Computed values

Formula; Space group; System; Method; Shortest distance between the two N atoms [Å]
ScAg3As2O7N; P1; intermediate pair configuration; hybrid DFT (HSE06); 2.960
Ti8Nb2C7N; Cc; far pair; DFT (r2SCAN); 5.334